1. cubic Cu4TiSe4 (space group P-43m), temperature: 300: PBEsol maximum directional κ_lat at T = 300 K from the phonon BTE with PBEsol force constants 4.00 W m⁻¹ K⁻¹, average lattice thermal conductivity of the isotopically pure crystal at 300 K (BTE, PBEsol) 4.02 W m⁻¹ K⁻¹, four-phonon scattering fraction for heat-carrying phonons at 300 K (BTE, PBEsol) 16.4 %, MFP above which phonons contribute half of κ_L at 300 K from the Boltzmann transport equation with PBEsol 118.9 nm, PBEsol lattice thermal conductivity κ_a at T = 300 K from the Peierls–Boltzmann equation 4.00 W m⁻¹ K⁻¹, κ_L along b at 300 K (BTE, PBEsol) 4.00 W m⁻¹ K⁻¹